Computed values

dissociation of adsorbed C$_2$H$_2$ into CHC* and H* on Si-terminated t-WSi$_2$(112) (tetragonal) was studied in harmonic transition-state theory on rev-vdW-DF2 (remark: this method missed its lab check on barriers), where its base-10 logarithm of the forward reaction rate constant in s⁻¹ at 200 °C equals 5.0, its base-10 logarithm of the forward reaction rate constant in s⁻¹ at 300 °C equals 6.5, its base-10 logarithm of the forward reaction rate constant in s⁻¹ at 400 °C equals 7.5, its log10(k$_{rev}$/s⁻¹) at 300 °C, per site at unit coverages equals 2.4 and its common logarithm of the reaction probability per molecule striking the surface from the gas at 300 °C equals 0.0. CNH* → CN* + H* on Ru(10$\bar{1}$5) was studied in harmonic transition-state theory on rev-vdW-DF2 (remark: this method missed its lab check on barriers), where its base-10 logarithm of the forward reaction rate constant in s⁻¹ at 200 °C equals 2.9, its base-10 logarithm of the forward reaction rate constant in s⁻¹ at 300 °C equals 4.8, its base-10 logarithm of the forward reaction rate constant in s⁻¹ at 400 °C equals 6.1 and its log10(k$_{rev}$/s⁻¹) at 300 °C, per site at unit coverages equals 1.5.